Simulation summary

| crystal | symmetry | functional | atomic volume [Å³/atom] |
|---|---|---|---|
| Br2Ti | P-3m1 | r²SCANh | 28.2 |